DFT results

When NaLiNb2Te4 (space group C2/m) is calculated with hybrid DFT (HSE06), the computed band gap is 0.82 eV.